{"formula": "Ti2ZrPb3O9", "sg": "P4/mmm", "case": "at 3 GPa", "xc": "r2SCAN meta-GGA", "electron effective mass m* [m_e]": 0.77}